DFT results

Crystal	Space group	Case	Theory	Result
Ni3NbP2	Pm, #6	-	DFT-PBE	a-axis length 5.908 angstrom; lattice parameter b 3.566 angstrom; unit cell dimension c 10.49 angstrom; angle β between the conventional lattice vectors a and c 90.90 °
InGa3Al2N6	P3m1	+1% biaxial strain in the (11-20) plane	DFT-PBEsol	a-axis length 3.229 angstrom; unit cell dimension c 15.90 angstrom; density 5.388 g cm⁻³; avg. NN distance r_NN 1.947 angstrom; shortest In–X distance (X in the first shell) 2.075 angstrom; maximum first-shell bond length around indium 2.189 angstrom
Ga2AgLiO4	P3m1, #156	-2.4% [0001] uniaxial strain	DFT-PBEsol	a-axis length 3.149 angstrom; unit cell dimension c 22.11 angstrom; density 5.565 g cm⁻³; avg. NN distance r_NN 1.884 angstrom; shortest Li–X distance (X in the first shell) 1.896 angstrom; maximum first-shell bond length around lithium 1.983 angstrom
Zr4O7Te	Pmm2	+1.2% uniaxial strain along [010]	DFT-PBEsol	a-axis length 3.469 angstrom; lattice parameter b 3.814 angstrom; unit cell dimension c 12.85 angstrom; density 5.904 g cm⁻³; avg. NN distance r_NN 2.108 angstrom; shortest O–X distance (X in the first shell) 1.975 angstrom
PdPtSi	Amm2, #38	-	DFT-PBEsol	a-axis length 3.554 angstrom; lattice parameter b 11.06 angstrom; unit cell dimension c 6.476 angstrom; density 12.90 g cm⁻³; avg. NN distance r_NN 2.437 angstrom; shortest Pd–X distance (X in the first shell) 2.380 angstrom
ordered Hf0.25Zr0.25Ti0.5O2	Pmm2, #25	-	DFT-PBEsol	a-axis length 3.455 angstrom; lattice parameter b 3.494 angstrom; unit cell dimension c 10.29 angstrom; density 6.595 g cm⁻³; avg. NN distance r_NN 1.977 angstrom
TiNiSi2	P4/mmm	+1% uniaxial strain along [001]	DFT-PBEsol	a-axis length 3.762 angstrom; unit cell dimension c 3.529 angstrom; density 5.410 g cm⁻³; avg. NN distance r_NN 2.579 angstrom; shortest Ti–X distance (X in the first shell) 2.579 angstrom; maximum first-shell bond length around titanium 2.660 angstrom
TaSiC2	P63mc	+3% uniaxial strain along [1-100]	DFT-PBE	a-axis length 3.280 angstrom; unit cell dimension c 11.06 angstrom; density 7.651 g cm⁻³; avg. NN distance r_NN 1.973 angstrom; shortest Si–X distance (X in the first shell) 1.944 angstrom; maximum first-shell bond length around silicon 1.983 angstrom
CoFe3B2	Fmm2, #42	(010) biaxial strain, ε = +0.8%	DFT (LDA)	a-axis length 4.121 angstrom; lattice parameter b 6.881 angstrom; unit cell dimension c 7.057 angstrom; density 8.234 g cm⁻³; avg. NN distance r_NN 2.093 angstrom; shortest B–X distance (X in the first shell) 2.061 angstrom
Co2PtPdO4	C2/m, #12	+1% [001] uniaxial strain	DFT-PBE	a-axis length 12.01 angstrom; lattice parameter b 2.850 angstrom; unit cell dimension c 4.994 angstrom; density 9.481 g cm⁻³; avg. NN distance r_NN 1.936 angstrom; shortest Pt–X distance (X in the first shell) 2.003 angstrom
AlFeBi2O6	R-3, #148	-	DFT-PBE	a-axis length 5.581 angstrom; unit cell dimension c 13.31 angstrom; density 8.283 g cm⁻³; avg. NN distance r_NN 2.041 angstrom; shortest O–X distance (X in the first shell) 1.936 angstrom; maximum first-shell bond length around oxygen 2.065 angstrom
Ca2LaCP	P4mm	at 2 GPa	DFT-r2SCAN	a-axis length 4.571 angstrom; unit cell dimension c 5.892 angstrom; density 3.534 g cm⁻³; avg. NN distance r_NN 2.466 angstrom; shortest La–X distance (X in the first shell) 2.237 angstrom; maximum first-shell bond length around lanthanum 2.237 angstrom
SnSi2Ge3	C222, #21	(001) biaxial strain, ε = -2%	DFT-PBEsol	a-axis length 5.614 angstrom; lattice parameter b 16.83 angstrom; unit cell dimension c 5.836 angstrom; density 4.731 g cm⁻³; avg. NN distance r_NN 2.432 angstrom; shortest Ge–X distance (X in the first shell) 2.397 angstrom
Sr2CaZr3O9	P4/mmm	at 4.5 GPa	DFT-PBEsol	a-axis length 4.087 angstrom; unit cell dimension c 12.26 angstrom; density 5.131 g cm⁻³; avg. NN distance r_NN 2.208 angstrom; mean distance d_avg of the 6 nearest atoms from the Zr site 2.044 angstrom
Mg3PAs	Cmme, #67	-	DFT-PBEsol	a-axis length 8.465 angstrom; lattice parameter b 8.704 angstrom; unit cell dimension c 6.069 angstrom; density 2.656 g cm⁻³; avg. NN distance r_NN 2.605 angstrom; shortest Mg–X distance (X in the first shell) 2.584 angstrom
ordered W0.5Mo0.5O3	P4/mmm, #123	-	DFT-PBE	a-axis length 5.401 angstrom; unit cell dimension c 3.819 angstrom; density 5.601 g cm⁻³; avg. NN distance r_NN 1.908 angstrom